Computed values

At the LDA level, WMoS$_{3}$Se (space group P3m1, #156) shows a cell volume per atom of 17.6 Å3/atom. According to rVV10, Mo$_{2}$PtS$_{6}$ (space group C2/m, #12) has a cell volume per atom of 19.1 Å3/atom. At the PET-OMat-S (machine-learned potential) level, Y$_{2}$LuCd$_{3}$ (space group P$\bar{3}$m1, #164) shows a cell volume per atom of 25.9 Å3/atom. At the r2SCAN level, HfAg$_{2}$ (space group P4/nmm, #129) shows a cell volume per atom of 18.9 Å3/atom. According to PET-OMAD-S (machine-learned potential), ZnTlAlS$_{4}$ (space group I$\bar{4}$, #82) has a cell volume per atom of 22.1 Å3/atom. According to Hartree-Fock+SOC, Cd$_{2}$Mg$_{2}$STe$_{2}$Se (space group Amm2, #38) has a cell volume per atom of 31.9 Å3/atom. At the r2SCAN level, Mg$_{3}$Mn$_{2}$HgTe$_{6}$ (space group P3m1, #156) (remark: not the ground state) shows a cell volume per atom of 33.5 Å3/atom. According to r²SCAN+D3(BJ), BiSbAs$_{2}$ (space group R3m, #160) (uniaxially strained by +0.5% along [1$\bar{1}$00]) has a cell volume per atom of 28.1 Å3/atom.